First-principles data

[HSE06] Ca7Mo4O19 (C2/m): calculated least direct gap = 3.50 eV, density = 4.43 g/cm³, energy above competing phases = 109 meV/atom